crystal; case; functional; remark; interatomic distance between the newly bonded Si and C atoms in the product [angstrom]; interatomic distance between the newly bonded O and C atoms in the product [angstrom]
amorphous SiO2 with a surface OH concentration of 4.1 × 10¹⁴ cm⁻²; etch step (*O)3SiF + CF2(g) → (*O)2SiF-CF2-*O (CF2 inserting into the Si-O back bond), site Si initially bonded to F (1.58 Å), O (1.60 Å), O (1.61 Å) and O (1.63 Å), breaking the 1.60 Å bond, 1.45 nm² cell; r2SCAN+rVV10; "one patch of a glass that a learned potential made; one site of one small amorphous model; the reference surface relaxed to a lower form; the surface is metastable, as it has a lower form"; 1.89; 1.37